At the r2SCAN level, orthorhombic Hf3Se (Cmcm, no. 63) shows an interband ε2 (3 eV) of 15 and an interband ε2 (5 eV) of 9.4.
At the r2SCAN level, orthorhombic Zr3GeB (Cmcm, no. 63) shows an interband ε2 (3 eV) of 14 and an interband ε2 (5 eV) of 9.7.
At the r2SCAN level, V2MoCr2 (R-3m) shows an interband ε2 (3 eV) of 27 and an interband ε2 (5 eV) of 12.
At the r2SCAN level, cubic Fe2NiAl (F-43m, no. 216) shows an interband ε2 (0.5 eV) of 6.1, an interband ε2 (0.75 eV) of 22, an interband ε2 (1 eV) of 21, an interband ε2 (1.25 eV) of 28, an interband ε2 (1.5 eV) of 22 and an interband ε2 (2 eV) of 19.
At the r2SCAN level, rhombohedral CaTiAs2 (R-3m, no. 166) shows an interband ε2 (0.5 eV) of 5.7, an interband ε2 (0.75 eV) of 18, an interband ε2 (1 eV) of 21, an interband ε2 (1.25 eV) of 21, an interband ε2 (1.5 eV) of 18 and an interband ε2 (2 eV) of 8.1.
At the r2SCAN level, Ba3Au2Sn7 (Cmmm) shows an interband ε2 (3 eV) of 12 and an interband ε2 (5 eV) of 4.7.
According to r2SCAN, monoclinic YAu2Sn2 (P2_1/m, no. 11) has an interband ε2 (0.5 eV) of 81, an interband ε2 (0.75 eV) of 54, an interband ε2 (1 eV) of 41, an interband ε2 (1.25 eV) of 32, an interband ε2 (1.5 eV) of 29 and an interband ε2 (2 eV) of 23.
According to r2SCAN, orthorhombic W2MoB (Cmcm, no. 63) has an interband ε2 (0.5 eV) of 77, an interband ε2 (0.75 eV) of 56, an interband ε2 (1 eV) of 43, an interband ε2 (1.25 eV) of 36, an interband ε2 (1.5 eV) of 34 and an interband ε2 (2 eV) of 29.
At the r2SCAN level, tetragonal La2ZrPt3Ge4 (P-4m2, no. 115) shows an interband ε2 (0.5 eV) of 38, an interband ε2 (0.75 eV) of 26, an interband ε2 (1 eV) of 25, an interband ε2 (1.25 eV) of 22, an interband ε2 (1.5 eV) of 20 and an interband ε2 (2 eV) of 19.
According to r2SCAN, Sc3AlC3 (Pmma) has an interband ε2 (3 eV) of 9.7 and an interband ε2 (5 eV) of 7.2.
At the r2SCAN level, tetragonal Fe2MnAl (P4mm, no. 99) shows an interband ε2 (0.5 eV) of 31, an interband ε2 (0.75 eV) of 50, an interband ε2 (1 eV) of 34, an interband ε2 (1.25 eV) of 28, an interband ε2 (1.5 eV) of 22 and an interband ε2 (2 eV) of 21.
At the r2SCAN level, rhombohedral La3Mg7Ag2 (R-3m, no. 166) shows an interband ε2 (3 eV) of 8.1 and an interband ε2 (5 eV) of 4.8.
According to r2SCAN, tetragonal Li2In5 (P4/mbm, no. 127) has an interband ε2 (3 eV) of 3.6 and an interband ε2 (5 eV) of 3.0.
According to r2SCAN, orthorhombic Y2Ni2Al (Cmmm, no. 65) has an interband ε2 (0.5 eV) of 60, an interband ε2 (0.75 eV) of 47, an interband ε2 (1 eV) of 30, an interband ε2 (1.25 eV) of 24, an interband ε2 (1.5 eV) of 23 and an interband ε2 (2 eV) of 17.
At the r2SCAN level, HfPt5Sb (P4/mmm) shows an interband ε2 (3 eV) of 17 and an interband ε2 (5 eV) of 9.6.
According to r2SCAN, CaLa2Cu9 (R-3m) has an interband ε2 (0.5 eV) of 136, an interband ε2 (0.75 eV) of 82, an interband ε2 (1 eV) of 50, an interband ε2 (1.25 eV) of 37, an interband ε2 (1.5 eV) of 28 and an interband ε2 (2 eV) of 16.
According to r2SCAN, hexagonal Ca3Sn (P6_3/m, no. 176) has an interband ε2 (3 eV) of 10 and an interband ε2 (5 eV) of 4.7.
According to r2SCAN, tetragonal Sc2Ru5B2As (P4/mbm, no. 127) has an interband ε2 (3 eV) of 19 and an interband ε2 (5 eV) of 14.
According to r2SCAN+rVV10, tetragonal BaSc2P2 (I4/mmm, no. 139) has an interband ε2 (3 eV) of 6.1 and an interband ε2 (5 eV) of 10.
At the r2SCAN+rVV10 level, orthorhombic YbBi2 (Cmcm, no. 63) shows an interband ε2 (3 eV) of 13 and an interband ε2 (5 eV) of 6.3.
At the r2SCAN level, rhombohedral Sc8P3Te4Se (R-3m, no. 166) shows an interband ε2 (3 eV) of 7.2 and an interband ε2 (5 eV) of 9.0.
According to r2SCAN, orthorhombic HfZr2IrAg2Al3 (Amm2, no. 38) has an interband ε2 (3 eV) of 11 and an interband ε2 (5 eV) of 9.8.
At the r2SCAN level, rhombohedral CoIr2Ga4 (R-3m, no. 166) shows an interband ε2 (3 eV) of 9.3 and an interband ε2 (5 eV) of 6.6.
According to r2SCAN, rhombohedral CaNiCuSi (R3m, no. 160) has an interband ε2 (3 eV) of 7.5 and an interband ε2 (5 eV) of 5.1.